{"formula": "Zn2SiGeAs4", "sg": "I-4", "xc": "PET-OMAD-S+D3(BJ) (machine-learned potential)", "K_0 [GPa]": 74}
{"formula": "ScVSi4", "sg": "#22", "xc": "MACE-MPA-0 (machine-learned potential)", "mean atomic volume [Å3/atom]": 14}
{"formula": "NbIrSi", "sg": "Pnma", "case": "(100) surface, 6.4 Å film", "xc": "PW91", "remark": "doubtful: it includes the strain energy of another functional's geometry", "specific surface energy [J/m2]": 3.1}
{"formula": "ScTaO4", "sg": "Cmmm", "case": "(100) surface, 6.7 Å film", "xc": "DFT (PBEsol)", "valence band maximum below the vacuum level [eV]": 7.0}